Simulation summary

| formula | symmetry | case | method | remark | result |
|---|---|---|---|---|---|
| PtAl<sub>2</sub> (platinum dialuminide) | Fm-3m | CaF2-type, [100] compression, all other stresses relaxed to zero | DFT-PBEsol | past the first instability in r2SCAN | true stress in compression at 12% strain 18.9 GPa; true stress in compression at 14% strain 24.1 GPa; true stress in compression at 16% strain 29.9 GPa; true stress in compression at 18% strain 36.0 GPa; true stress in compression at 20% strain 43.2 GPa; true stress in compression at 22% strain 52.1 GPa |
| Ru (ruthenium) | Fm-3m | compressed along the [110] axis, cell otherwise free to relax | DFT-r2SCAN | - | true stress in compression at 0.8% strain 4.20 GPa; true stress in compression at 2% strain 11.1 GPa; true stress in compression at 4% strain 23.8 GPa; true stress in compression at 6% strain 39.1 GPa |